DFT results

Within r²SCAN+rVV10, the polar Pca2₁ phase of HfO2 with 6.25 cat.% La and compensating vacancies on 1.56% of O sites, the La filling adjacent cation planes perpendicular to b in turn (Hf30La2O63 cell at zero stress, coherent polarization reversal along the Pbcm pathway, O ions moving across the cation planes) (remark: not checked against measurements) is found to have a ferroelectric switching energy barrier of 163.3 meV per formula unit, an energy of the switched state relative to the initial state, with the dopant sites unchanged of -0.1 meV per formula unit and a half of the polarisation reversal 2P_s along the c-axis of 66.9 μC/cm2.
Al–Gd co-doped polar o-phase Hf0.5Zr0.5O2 (Pca2_1) with Al on 6.25% and Gd on 6.25% of cation sites, compensated by vacancies on 3.12% of O sites (zero external stress, single Hf14Zr14Al2Gd2O62 SQS cell, lowest-lying free (unconstrained) switching path found, 32-f.u. cell) was studied in HSE06 on r²SCAN+rVV10 geometries (remark: not checked against measurements), where its ferroelectric switching energy barrier equals 55.1 meV per formula unit.